{"formula": "Ba10SrLa", "sg": "I4/mmm", "xc": "HSE06", "computed band gap E_g [eV]": 0.00}
{"formula": "In2Y2S", "sg": "R-3m", "xc": "WC", "computed band gap E_g [eV]": 0.00}
{"formula": "Ru2Si", "sg": "P-62m", "xc": "HSE06", "computed band gap E_g [eV]": 0.00}
{"formula": "Ca2PF", "sg": "Pmmn", "case": "+3% biaxial strain in the (001) plane, other dimensions held", "xc": "GW (G0W0 from HSE06)", "computed band gap E_g [eV]": 2.59}
{"formula": "ZnMg4O5", "sg": "Immm", "case": "ε_biax = -2% in the (010) plane", "xc": "HSE06", "computed band gap E_g [eV]": 5.47}
{"formula": "Ni3MgS4", "sg": "P-43m", "xc": "r²SCAN", "computed band gap E_g [eV]": 0.00}
{"formula": "V5RhGa2", "sg": "P-4m2", "xc": "SOGGA", "computed band gap E_g [eV]": 0.00}
{"formula": "NbZrBa2O6", "sg": "Fm-3m", "case": "P = 4 GPa", "xc": "HSE06", "computed band gap E_g [eV]": 0.00}
{"formula": "NiCa2N2", "sg": "I4/mmm", "xc": "optB88-vdW", "remark": "doubtful: the gap is so narrow that the bands may be crossed or inverted", "computed band gap E_g [eV]": 0.14}
{"formula": "chalcopyrite BeSiN2", "sg": "I-42d", "case": "at 5 GPa", "xc": "optB86b-vdW", "computed band gap E_g [eV]": 3.64}
{"formula": "HgBe3Te4", "sg": "P-43m", "case": "ε_biax = +3% in the (110) plane", "xc": "B3PW91", "computed band gap E_g [eV]": 1.96}
{"formula": "antiperovskite Ba3SnO", "sg": "Pm-3m", "xc": "revTPSS", "computed band gap E_g [eV]": 0.00}
{"formula": "AgNaS", "sg": "P4/nmm", "xc": "r2SCAN0", "computed band gap E_g [eV]": 2.27}
{"formula": "wurtzite BeSe", "sg": "P63mc", "xc": "TASK", "computed band gap E_g [eV]": 4.60, "expt.": "BeSe (adamantine, F-43m): band gap 4.3 eV (300 K)"}
{"formula": "Ga2Ir2La", "sg": "I4/mmm", "xc": "HISS+SOC", "computed band gap E_g [eV]": 0.00}
{"formula": "AlZnY2", "sg": "Fm-3m", "xc": "HSEsol", "computed band gap E_g [eV]": 0.00}
{"formula": "GaAl3Nb4Zr4", "sg": "Amm2", "xc": "HSE12s", "computed band gap E_g [eV]": 0.00}
{"formula": "Ca3Sr3GeO8", "sg": "C2/m", "case": "ε_biax = +1.5% in the (001) plane", "xc": "HSE06", "computed band gap E_g [eV]": 3.51}
{"formula": "BiY6O12", "sg": "R-3", "xc": "HSE12s", "computed band gap E_g [eV]": 0.00}
{"formula": "RhMnZr2", "sg": "P4/mmm", "xc": "HSE06", "computed band gap E_g [eV]": 0.00}
{"formula": "SnGeO4", "sg": "I-4m2", "xc": "HSE06", "computed band gap E_g [eV]": 3.21}
{"formula": "Al3InN3P", "sg": "Pm", "xc": "r2SCANh", "computed band gap E_g [eV]": 0.80}
{"formula": "AgYSeS", "sg": "P3m1", "case": "superlattice with 2/2 periodicity", "xc": "HISS", "computed band gap E_g [eV]": 3.23}
{"formula": "monoclinic zirconium(IV) molybdate", "sg": "C2/c", "case": "-2.25% axial strain along [001] at fixed cross-section", "xc": "HSE06", "computed band gap E_g [eV]": 4.38}